DFT results

When Vac_{Sc}[0] (site 3 of 3) in ordered YSc2.5In0.5N4 in C2/m (32-atom host supercell, chemical potentials taken from the elemental phases) is calculated with PBEsol (remark: doubtful), the E_form is 9.27 eV.
When a neutral C interstitial in SrRhNiGa2 in I-4m2 (25-atom cell, from the pure elements) is calculated with HSE06 (remark: doubtful: it includes the strain energy of another functional's geometry), the E_form is 2.37 eV.
When P_{i}[0] in Zr4GaPN2 in P-6m2 (32-atom host supercell, chemical potentials taken from the elemental phases) is calculated with LDA (remark: doubtful: it includes the strain energy of another functional's geometry), the E_form is -0.71 eV.
We ran r²SCAN+D3(BJ)-ATM on Ti_{Zr}[0] in ordered SrZr0.5Ti0.5O3 in C2/m (40-atom host supercell, chemical potentials taken from the elemental phases) and found that its E_form is 0.86 eV.
We ran PET-OMat-S (machine-learned potential) on N_{i}[0] in Zr6CN in P-31c (32-atom host supercell, chemical potentials taken from the elemental phases) and found that its E_form is -3.87 eV.
When a neutral Au-on-Sc antisite (14-fold site) in Sc4AuAg2In in R-3m (32-atom cell, from the pure elements) is calculated with HSE06 (remark: doubtful: it includes the strain energy of another functional's geometry), the E_form is 0.36 eV.
We ran HSE06 on a neutral Si-on-Ga antisite (4-fold site) in BaGa3Si in I4mm (45-atom cell, from the pure elements) (remark: doubtful: it includes the strain energy of another functional's geometry) and found that its E_form is 0.71 eV.
When Va_{V}[0] (site 3 of 3) in HfV3Al2C2 in P3m1 (32-atom host supercell, chemical potentials taken from the elemental phases) is calculated with r²SCAN+SOC (remark: doubtful: it includes the strain energy of another functional's geometry), the E_form is 3.85 eV.
When Vac_{O}[0] (site 1 of 3) in Sr2MnWO6 in P21/c (40-atom host supercell, chemical potentials taken from the elemental phases) is calculated with PBEsol (remark: not the ground state), the E_form is 5.15 eV.
We ran HSE06 on Vac_{Sc}[0] (site 1 of 2) in ordered ScTa0.5Nb0.5O4 in C2 (24-atom host supercell, chemical potentials taken from the elemental phases) and found that its E_form is 15.16 eV.
We ran r2SCAN on a neutral Hf vacancy (site 1 of 2) in Hf2NbSiC4 in Pmc21 (32-atom cell, from the pure elements) and found that its E_form is 5.23 eV.
We ran r2SCAN on Vac_{Si}[0] in ordered YIr2Ge1.5Si0.5 in P-4m2 (40-atom host supercell, chemical potentials taken from the elemental phases) and found that its E_form is 2.19 eV.
We ran optB88-vdW on Vac_{Ag}[0] (site 3 of 4) in Ag5Al7 in Pm (24-atom cell, Al-rich growth conditions) (remark: doubtful: it includes the strain energy of another functional's geometry) and found that its E_form is 0.29 eV.
When Vac_{S}[0] in a sheet of GeS (32-atom cell, Ge-rich growth conditions) is calculated with r2SCAN, the E_form is 2.07 eV.
We ran PBEsol on a neutral He interstitial in Mg5Zn3 in P63/mcm (32-atom cell, from the pure elements) and found that its E_form is 1.21 eV.
When Vac_{N}[0] (site 4 of 8) in ordered In0.375Ga0.125Al0.5N in P3m1 (48-atom host supercell, chemical potentials taken from the elemental phases) is calculated with SevenNet-l3i5+D3(BJ) (machine-learned potential), the E_form is 0.81 eV.
We ran r2SCAN on Te_{i}[0] in La2PTe in R3m (28-atom host supercell, chemical potentials taken from the elemental phases) and found that its E_form is 1.07 eV.
When a neutral O vacancy (next to 1 Al, 1 In and 2 Mg) in MgInAlO4 in Cm (28-atom cell, from the pure elements) is calculated with r2SCAN, the E_form is 4.95 eV.
We ran HSE06 on a neutral N interstitial in Au2Ag7InSn2 in P3m1 (48-atom cell, from the pure elements) (remark: doubtful: it includes the strain energy of another functional's geometry) and found that its E_form is 2.37 eV.
When Vac_{Cu}[0] (site 1 of 3) in NiCu3 in C2/m (32-atom cell, Ni-rich growth conditions) is calculated with PBEsol, the E_form is 1.57 eV.
When S_{C}[0] (next to 6 Zr) in HfZrCS in P-3m1 (32-atom host supercell, chemical potentials taken from the elemental phases) is calculated with r²SCAN+D3(BJ)+SOC, the E_form is 0.21 eV.
When Th_{K}[0] (site 2 of 2) in K2ThSnSe4 in P2/m (32-atom host supercell, chemical potentials taken from the elemental phases) is calculated with SevenNet-0 (machine-learned potential), the E_form is 0.68 eV.
We ran vdW-DF2 on a neutral H interstitial in MgZr2Mo in P4/mmm (32-atom cell, from the pure elements) (remark: doubtful: it includes the strain energy of another functional's geometry) and found that its E_form is -0.45 eV.
We ran MACE-MPA-0 (machine-learned potential) on Vac_{O}[0] (site 3 of 3) in HfGe3O8 in C2/m (36-atom host supercell, chemical potentials taken from the elemental phases) and found that its E_form is 4.32 eV.
We ran PBEsol on Vac_{Ga}[0] in Sc4NiCu2Ga in R-3m (32-atom host supercell, chemical potentials taken from the elemental phases) and found that its E_form is 2.04 eV.
When a neutral Se-on-Sn antisite (site 1 of 4) in ZrSn4S2Se8 in P3m1 (45-atom cell, from the pure elements) is calculated with HSE06+D3(BJ) (remark: doubtful: it includes the strain energy of another functional's geometry), the E_form is 2.39 eV.
We ran TPSS on Au_{Rh}[0] in Y3Rh2AuIn3 in P31m (27-atom host supercell, chemical potentials taken from the elemental phases) (remark: doubtful: it includes the strain energy of another functional's geometry) and found that its E_form is -0.31 eV.
When In_{Te}[0] (site 1 of 3) in ordered InTe0.375Se0.25S0.375 in Cm (48-atom host supercell, chemical potentials taken from the elemental phases) is calculated with MS1 (remark: doubtful: it includes the strain energy of another functional's geometry), the E_form is 0.41 eV.
We ran r2SCAN on Vac_{Te}[0] (site 3 of 4) in Pb6SSeTe4 in P1 (36-atom host supercell, chemical potentials taken from the elemental phases) and found that its E_form is 2.22 eV.
We ran HSE06 on a neutral N-on-As antisite in Ti3AsN in Cmcm (30-atom cell, from the pure elements) (remark: doubtful: it includes the strain energy of another functional's geometry) and found that its E_form is 1.62 eV.
We ran SevenNet-l3i5+D3(BJ) (machine-learned potential) on O_{i}[0] in AuRhO2 in P63/mmc (32-atom host supercell, chemical potentials taken from the elemental phases) and found that its E_form is 0.24 eV.
When a neutral Sc vacancy (6-fold site) in Sc3C2Sb in P63/mmc (36-atom cell, from the pure elements) is calculated with PET-OMat-S (machine-learned potential), the E_form is 7.91 eV.